DFT results

When the reaction C-C + HBr → C-Br + H-C of one molecule with one C-C bond in hydrogenated amorphous carbon (a-C:H) with 36% H (modelled as C96H54) (at one 1.58 Å bond picked as typical, with the attacked C bonded to 2 H and 2 C, and the leaving C to 1 H and 3 C at angles of 101°, 106° and 113° to the bond) is calculated with PBE0-D3(BJ) on r2SCAN+rVV10 geometries (remark: the glass is a bond-switching model), the calculated gap of the cell at Γ (before the molecule comes) is 4.30 eV, the calculated gap of the cell at Γ (with the molecule beside it, before it reacts) is 4.31 eV and the calculated gap of the cell at Γ (in the product) is 4.16 eV.
When an N atom (bonded to 2 C and Hf) of intact adsorbed Hf(NEt2)4 on Ru(0001) (clean surface) (areal coverage of 0.63 per square nanometer) is calculated with r2SCAN ΔSCF on r2SCAN+rVV10 geometries (remark: not checked against measurements), the initial-state part of the N 1s shift (relative to N bonded to 2 C and Hf in gaseous Hf(NEt2)4, after adding the adsorbate-free surface's work function) is 1.82 eV.
We ran harmonic transition-state theory on RPBE//rev-vdW-DF2 on MoF₂* + H* -> MoF* + HF* on Mo/Si-terminated tetragonal MoSi₂ (110) (remark: the saddle is only one stage's, and another may be higher; DFT didn't follow the whole path) and found that its log10 of the forward rate constant in s⁻¹ (200 °C, per site at unit coverages) is 2.4, its log10 of the forward rate constant in s⁻¹ (300 °C, per site at unit coverages) is 4.4, its log10 of the forward rate constant in s⁻¹ (400 °C, per site at unit coverages) is 5.8 and its log10 of the backward rate constant in s⁻¹ (300 °C, per site at unit coverages) is 12.1.
We ran r2SCAN-D4/SMD//B3LYP-D4 on the H₂O₂/HCl(aq) oxidation of the Si-H bond of Si(OH)-H at the edge of an H-passivated 10-Si-atom cage cut from bulk silicon, mimicking (100) silicon (+3 explicit H2O, [preassociated etchant] = 1 M, stepwise oxidation) (remark: this method missed its lab check) and found that its Gibbs energy of the reactant complex relative to the separated reactants (25 °C) is 18.3 kJ/mol, its Gibbs energy of the first transition state relative to the separated reactants (Si-O forms and H transfer, 25 °C) is 48.3 kJ/mol, its Gibbs energy of the first intermediate relative to the separated reactants (adduct, 25 °C) is 44.9 kJ/mol, its Gibbs energy of the second intermediate relative to the separated reactants (adduct, 25 °C) is 48.4 kJ/mol, its Gibbs energy of the third transition state relative to the separated reactants (H-O forms, Si-H breaks, O-O breaks and 2 H transfers, 25 °C) is 77.5 kJ/mol and its Gibbs energy of the product complex relative to the separated reactants (25 °C) is -430.4 kJ/mol.
When an ordered monolayer of the carboxylic acid C13H26O2 (R-COOH → RCOO* + ½ H2, R = dodecyl) on bare CoSi2(111), ending in a Si-Co-Si trilayer (coverage 3.28 molecules nm⁻², 2 per surface cell) is calculated with optB88-vdW on rev-vdW-DF2 geometries (remark: this kind of calculation missed its lab check; such changes were mostly too negative; noisy by about 0.05 eV), the change in work function on coating is -2.25 eV.
We ran r2SCAN+rVV10 on the reaction PHC(CH3)3* → PH* + H* + CH2C(CH3)2(g) (β-hydride elimination; the group's β H atom goes to a surface Sb atom that is three or more bonds from its site) at two bonded surface atoms (Ga-PHC(CH3)3 and Sb-H) on GaSb (110) surface, otherwise clean (surface cell area 1.58 nm²) (remark: not checked against measurements) and found that its reaction energy (to the separated products) is 3.09 eV, its reaction energy (to the adsorbed products, before desorption) is 2.76 eV and its desorption energy of the gaseous product is 0.33 eV.
We ran ωB97M-V/C-PCM//B3LYP-D4 on the aqueous-phase oxidation of Ga(OH)₂(H₂O)-PH₂ (a model cluster for GaP) with H₂O₂ at the Ga-P bond (microsolvated by 2 additional H2O, c(etchant) = 1 mol/L, oxidation in multiple steps) (remark: this method missed its lab check; probably too high, as this functional overestimates saddles with a long O-O bond; includes the metal's uptake of water; the metal may hold too few waters) and found that its Gibbs energy of the third transition state relative to the separated reactants (P-O forms, Ga-P breaks, O-O breaks and H transfer, 25 °C) is 76.8 kJ/mol.
When the product complex of the gas-phase ligand exchange Ru(Me-amd)2(CO)2 + SiH2I2 → Ru(Me-amd)I(CO)2 + SiH2IN(C(CH3)(NCH3))(CH3) (singlet; Me-amd: N,N'-dimethylacetamidinate) is calculated with PW6B95-D3(BJ)//ωB97X-D3(BJ) (remark: not checked against measurements), the enthalpy at 298 K relative to the separated reactants is -130.0 kJ/mol.
When wurtzite AlN with 16.7% Ca and 16.7% Si on the cation sublattice ((0001) film, in-plane biaxial strain +3%, a single quasi-random Al₃₂Ca₈Si₈N₄₈ configuration, best (lowest) unconstrained path found for reversing P in 48 f.u.) is calculated with r2SCAN+rVV10 (remark: not checked against measurements), the switching barrier is 58.2 meV per formula unit.
When the etch step (*Ge)SiCl3 + Cl(g) → *Ge• + SiCl4(g) (Cl• breaking the last Si-Ge back bond, from the Si side; once the site has reacted with 2 Cl2) on Si₀.₅Ge₀.₅(100)-(2×1), with one Cl on each dimer atom (at a site where one Si atom starts bonded to Cl at 2.07, Cl at 2.07, Cl at 2.09, Cl at 2.68, Ge at 2.55 Å, 1.22 nm² cell) is calculated with transition-state theory on HSE06-D3(BJ)//r2SCAN+rVV10 with a ωB97M-V cluster correction (remark: r2SCAN+rVV10 missed its lab check on barriers; includes the strain of a crowded layer; one random arrangement of the alloy; semilocal DFT tends to lower or remove radicals' barriers), the log10 of the rate constant of crossing the barrier in s⁻¹ (from the adsorbed state, 25 °C) is 0.2, the log10 of the rate constant of crossing the barrier in s⁻¹ (from the adsorbed state, 250 °C) is 5.5 and the log10 of the rate constant of crossing the barrier in s⁻¹ (from the adsorbed state, 600 °C) is 8.3.
When the transition state for the gas-phase protolysis reaction AlCl₃ + PH₃ → Al(PH₂)Cl₂ + HCl (on the singlet surface) is calculated with ωB97X-D3(BJ), the H-Cl distance (forming bond) is 1.45 Å and the H-Cl Mayer bond order (forming bond) is 0.61.
We ran B3LYP-D4/C-PCM with no outer waters on aqueous [Fe(C2O4)2(H2O)2]²⁻ (octahedral, quintet, ligand bound by 4 carboxyl O; ligand, in any protonation state: oxalate) and found that its O-H bond length of the most positive H is 0.970 Å, its zero-point energy is 260.4 kJ/mol and its coordination number of Fe is 6.
When the Al-Al pair (Al_Si–Al_Si) in hafnium(IV) silicate (space group I4₁/amd) (charge -1, spin 1/2, about Cs symmetry, nucleus: Si with 4 O at 1.62 to 1.63 Å, 3.95 Å from the atom with the most spin) is calculated with HSE06 (remark: this charge is never the stable one; the isotropic part lacks core polarization), the principal ²⁹Si hyperfine value (smallest in size) is 0.70 MHz, the principal ²⁹Si hyperfine value (middle in size) is 1.29 MHz and the principal ²⁹Si hyperfine value (largest in size) is 1.35 MHz.
When substitutional Cu on the Ti site in anatase (titanium(IV) oxide) (μ_tot(q = -1) = 2 μB, μ_tot(q = -2) = 1 μB) is calculated with DD-r2SCAN (remark: the host also self-traps holes; such values missed their lab check), the vertical emission energy if radiative (hole capture at charge -2) is 0.87 eV and the vertical photoionization energy (hole release from charge -1) is 2.91 eV.
We ran r²SCAN on an In atom (neighbours O at 2.12, 2.14, 2.15, 2.15 and 2.18 Å; nearest metal Ga at 2.99 Å; 4.32 Å from the defect) at an O vacancy holding one H (charge 0; as H on metal; the missing O was bonded to 1 In and 2 Ga; nearest metals Ga at 1.8 Å, In at 2.2 Å, Ga at 2.3 Å, Ga at 3.3 Å and Ga at 3.7 Å) in amorphous In-Ga oxide (In:Ga = 1:2) (remark: a learned potential made the glass; this form is never the stable one in HSE06) and found that its net s spin on the atom (in its PAW sphere) is 0.006 electrons, its net p spin on the atom (in its PAW sphere) is 0.003 electrons and its net d spin on the atom (in its PAW sphere) is 0.001 electrons.
We ran HSE06 ΔSCF on an O atom (bonded to 3 Hf at 1.96 to 2.07 Å; 1.5 Å from the defect's centre; 2.2 Å into the amorphous HfO2 from the SiO2/HfO2 interface nearest the channel's upper face) at an O vacancy (charge +2; 1.6 Å into the amorphous HfO2 from the SiO2/HfO2 interface nearest the channel's upper face) in a stack of HfO₂ on SiO₂/Si(001) (remark: atoms' shifts narrowly missed their lab check; one small model of the interface; includes a wider rearrangement of the stack; atoms move off their sites; the defect has rebonded away from its first site; a final state kept from drawing electrons into an empty level; includes this model's interface dipole; not converged with the cell's size) and found that its core-level O 1s binding-energy shift (relative to the mean line inside the amorphous SiO2 on the channel's upper face without the defect) is -0.83 eV.
When an I interstitial in intermetallic Ni₂Al₃ (space group P3̄m1) (alternative local-minimum site for I (6 Al, 4 Ni neighbours, host Al/Ni displaced off lattice), 0.71 Å from the nearest ideal Al position) is calculated with r2SCAN+rVV10 on rescaled r2SCAN geometries (remark: not checked against measurements; the lowest interstitial has a host atom off its site, which may take a high barrier to reach), the relative energy (above r2SCAN's most stable site, which has I next to 6 Ni and 6 Al, host Al displaced off the lattice sites; without zero-point energy) is 0.19 eV.
We ran RPBE on a lone Ta ad-atom on Rh(100) (remark: the same calculation in r2SCAN+rVV10 missed its lab check on barriers; the adatom is metastable, as it's lower once it enters or rearranges the surface) and found that its hopping diffusion barrier in the easiest direction is 1.278 eV and its barrier for exchange with a surface atom is 1.009 eV.
When the reaction TiCpCl3* + SiCl3* → TiCpCl2* + SiCl4* on Si-terminated C49-TiSi2(021) (axes a < c < b) is calculated with r2SCAN+rVV10//rev-vdW-DF2 (remark: the same calculation in rev-vdW-DF2 missed its lab check; an adsorbed state has a lower form, perhaps behind a barrier; a lower path, on which other bonds change too, may exist), the activation barrier from the separately adsorbed reactants is 1.94 eV.
We ran RPBE//rev-vdW-DF2 on the reaction AlI3* → AlI2* + I* on Al/Ni-terminated NiAl(110) precovered with 1.2 iPr-amd per nm² (1.64 nm² cell, iPr-amd: N,N'-diisopropylacetamidinate) (remark: a bond is so stretched that an adsorbate may be little more than its pieces; an adsorbed state may be short-lived; it may split as it lands; no saddle was found on the path; the reactant is unbound in this method, so this means little; the top lies below the separated reactants or products) and found that its energy of the proposed path's top above the adsorbed reactant is -0.36 eV.
When a surface Zn atom (bonded to 3 O, and to O of the adsorbate; 0.8 Å below the adsorbate-free surface's top heavy atom) beside the adsorbed product of the step O-Sn(OMe)3* + H2O → O-Sn(OH)(OMe)2* + MeOH (earlier: Sn(OMe)4 monomer binds at O-H and loses OMe as MeOH) on amorphous InGaZnO₄ with 6.9 OH groups/nm² (areal coverage of 0.86 per square nanometer) is calculated with HSE06 ΔSCF on r2SCAN+rVV10 geometries (remark: its lab check passed, but had no case like this; one small patch, and a learned potential made the glass; the surface is metastable, as it has a lower form; its calibration, in a metal, may not carry over; the product may have lower forms), the core-level Zn 2p3/2 binding energy (from the vacuum level of the adsorbate-free surface, calibrated to one measured line) is 1026.54 eV.
We ran PBEsol on HSE06 geometries on the Ga-Ti pair (Ga_Mg–Ti_Mg) in rocksalt magnesium monoxide (charge -1, spin 1, about C2v symmetry, nucleus: Ga with 6 O at 2.18 to 2.43 Å, part of the defect, 2.74 Å from the atom with the most spin) (remark: the isotropic part lacks core polarization) and found that its isotropic ⁶⁹Ga hyperfine coupling a is -341 MHz and its axial ⁶⁹Ga hyperfine coupling b (A∥ = a + 2b) is 1.49 MHz.
We ran r2SCAN on r2SCAN+rVV10 geometries on a free-standing (101) film of 6 cation layers cut from tetragonal (P42/nmc) HfO2 (indexed on a 3.6 × 3.6 × 5.2 Å cell, with 2 H2O taken up on each face, doped with 2 Gd for Hf and 1 O vacancy per 45 Å² cell, dopants in the second cation layer at the face with the lower vacuum level before doping) (remark: the same calculation in r2SCAN+rVV10 missed its lab check; the doped film is only metastable with the dopants in the middle) and found that its segregation energy from the film's middle (negative if favorable) is 0.016 eV per Gd.
We ran collision-limit rate theory on r2SCAN-D4//ωB97X-D3(BJ) on the gas-phase protolysis HfH2I2 + H2 → HfH3I + HI (remark: the same calculation in ωB97M-V missed its lab check on rates; no saddle was found, and the real rate may be far lower) and found that its log10 of an upper bound on the rate constant in cm³ molecule⁻¹ s⁻¹ (100 °C, high-pressure limit) is -36.0, its log10 of an upper bound on the rate constant in cm³ molecule⁻¹ s⁻¹ (200 °C, high-pressure limit) is -30.1, its log10 of an upper bound on the rate constant in cm³ molecule⁻¹ s⁻¹ (300 °C, high-pressure limit) is -26.2 and its log10 of an upper bound on the rate constant in cm³ molecule⁻¹ s⁻¹ (400 °C, high-pressure limit) is -23.5.
When the Be-H pair (Be_B–Hᵢ) in c-boron nitride (ground-state configuration in each charge state) is calculated with DD-r2SCAN (remark: not checked against measurements), the lowest principal value of the elastic dipole (positive if it expands the crystal) (charge 0) is 7.8 eV, the middle principal value of the elastic dipole (positive if it expands the crystal) (charge 0) is 13.3 eV and the highest principal value of the elastic dipole (positive if it expands the crystal) (charge 0) is 18.0 eV.
We ran r²SCAN on a Ga atom (bonded to 5 O; 3.11 Å from the defect) at an O vacancy holding one H (charge +1; as H on metal; the missing O was bonded to 3 Ga; nearest metals Ga at 1.6 Å, Ga at 2.8 Å, Ga at 3.0 Å, Ga at 3.1 Å and Ga at 3.3 Å) in Ga₂O₃ (amorphous) (remark: such values missed their lab check; a learned potential made the glass) and found that its quadrupole coupling C_Q of ⁷¹Ga is -16.7 MHz and its field-gradient asymmetry η is 0.69.
We ran rev-vdW-DF2 on the band of the rock of CH3 bonded to N (mixed with the antisymmetric deformation of CH3 bonded to N; the highest in wavenumber of 3 such; 3 modes per cell) at the reacting site after the step La-O-H* + Hf(NMe2)4 → La-O-Hf(NMe2)3* + HNMe2 (earlier: LaCp3 binds at O-H and loses Cp as CpH, then H2O replaces the grafted group's Cp with OH, releasing CpH (twice)) on α-cristobalite SiO₂(101) with a single-silanol density of 4.9 nm⁻² (1.6 nm² supercell) (remark: such values missed their lab check in r2SCAN+rVV10; other bonds also changed, which the equation doesn't show; the product may have lower forms) and found that its harmonic wavenumber (intensity-weighted mean) is 1235 cm-1.
We ran r²SCAN on a Ga atom (bonded to 4 O at 1.83 to 1.85 Å) in amorphous In-Ga oxide (In:Ga = 1:1) (defect-free, quenched sample 5) (remark: such values missed their lab check; a learned potential made the glass) and found that its quadrupole coupling C_Q of ⁷¹Ga is -7.1 MHz and its field-gradient asymmetry η is 0.70.
We ran r2SCAN-D4/SMD//B3LYP-D4 on the aqueous cleavage of the Ge-Ge bond of GeH(OH)2-GeH3 (a cluster model of germanium) by HF2⁻ with NH4⁺ (3 further explicit waters, etchant at 1 mol/L, its parts already together, associative path) (remark: this method missed its lab check) and found that its Gibbs energy of the reactant complex relative to the separated reactants (25 °C) is 9.9 kJ/mol, its Gibbs energy of the first transition state relative to the separated reactants (Ge-F forms, 25 °C) is 40.6 kJ/mol, its Gibbs energy of the first intermediate relative to the separated reactants (adduct, 25 °C) is 35.4 kJ/mol, its Gibbs energy of the second transition state relative to the separated reactants (Ge-Ge breaks, 25 °C) is 127.5 kJ/mol, its Gibbs energy of the second intermediate relative to the separated reactants (with the bond broken and a new group on the center, 25 °C) is 110.4 kJ/mol and its Gibbs energy of the third transition state relative to the separated reactants (H transfer, 25 °C) is 107.8 kJ/mol.
When the ligand transfer F* + BF2Cl → Cl* + BF3, which hands Cl to a top Zn atom (originally bonded to 4 F and 1 O) on fluorinated wurtzite ZnO(10-10), with 11.9 F per nm² (1.34 nm² cell) is calculated with HSE06-D3(BJ)//r2SCAN+rVV10 (remark: not checked against measurements; the surface is metastable, as it has a lower form), the adsorption energy before reaction (negative if bound) is -0.95 eV, the reaction energy (from the separated reactants to the separated products) is -1.25 eV, the reaction energy (from the separated reactants to the adsorbed products, before desorption) is -1.98 eV and the desorption energy of the gaseous product is 0.73 eV.
We ran HSE06-D3(BJ) on r2SCAN+rVV10 geometries on a bilayer of GaSe-type Ga2SSe (S-Ga-Ga-Se from the bottom) on PtSe2 in AbC BccB stacking (sites labeled bottom to top, uppercase for anions and lowercase for cations, strained to the same lattice parameter) (remark: not checked against measurements; sensitive to the layer spacing, which this method didn't relax) and found that its energy relative to AbC AbbA stacking is 13.33 meV per unit cell.
When a ferroelectric o-phase (Pca21) ZrO₂ (001) layer between two grounded Mo (110) contacts (8 cation planes thick, bcc Mo strained to fit the film, abrupt single-domain model, polarization counted from cubic fluorite, with 1/2 O removed for each outermost cation at its top interface) is calculated with PBEsol on r2SCAN+rVV10 geometries (remark: not checked against measurements; such voltages were far off in lab checks, mostly with the wrong sign), the built-in voltage (top electron barrier minus bottom, at zero displacement field) is -0.18 V.